Calculated properties

La₂AgZn₁₆ [R3m] | r²SCAN | closest Zn–Zn contact distance: 2.59 angstrom | NN Ag–Zn separation: 2.67 angstrom | NN La–Zn separation: 3.11 angstrom | NN La–Ag separation: 3.20 angstrom
CaLaRhPt [Amm2] | r²SCAN | NN Rh–Pt separation: 2.78 angstrom | NN Ca–Pt separation: 2.97 angstrom | NN La–Rh separation: 2.97 angstrom